Calculated properties

harmonic transition-state theory on RPBE//rev-vdW-DF2 predicts that CH3OH(a) → CH3O(a) + H(a) on the Rh(211) surface with a preadsorbed chlorine density of 5.6 atoms/nm² (1.07 nm² cell) has a log10 of the forward rate constant in s⁻¹ (200 °C) of 3.0, a log10 of the forward rate constant in s⁻¹ (300 °C) of 4.7, a log10 of the forward rate constant in s⁻¹ (400 °C) of 5.9 and a log10 of the backward rate constant in s⁻¹ (300 °C, per site at unit coverages) of 7.5.